DFT results

Q: What does r²SCAN give for Si with 5% Ge, doped with 10^20.3 cm⁻³ B, grown at 900 °C with 10^−1 bar of hydrogen, annealed at 300 °C (remark: an upper limit)?
A: The log10(compensating charge concentration [cm^-3]) is 12.

Task: estimate the r²SCAN+U result for Pb<sub>3</sub>NiF<sub>4</sub> [P-43m].
Answer: enthalpy of formation -1.38 eV/atom

Task: estimate the r2SCAN result for the (10-11) facet of NaF (sodium fluoride) [P6<sub>3</sub>/mmc].
Answer: γ<sub>surf</sub> 0.70 J/m^2

Q: What does r2SCAN give for ZrNbN<sub>2</sub> [R-3m]?
A: The computed E<sub>g</sub> is 0.00 eV.